Calculated properties

LDA gives a neutral H interstitial (H(i)) in dolomite-type CaB2SnO6 (pure-element reservoirs, 40-atom supercell) (remark: doubtful: it includes the strain energy of another functional's geometry) a formation energy of 1.10 eV.